Simulation summary

wurtz-stannite Cu2MgSiS4(010)/rhombohedral RbHoSe2(0001) by r2SCAN+rVV10 → work of separation 0.20 J/m², shortest distance across 3.37 Å, interface dipole 1.27 eV